Within ωB97X-D3(BJ), gaseous AuBr2⁻ (singlet, anion of: gold dibromide) is found to have a distance from central Au to ligand Br of 2.414 Å and a bond angle ∠(Br–Au–Br) of 180 °.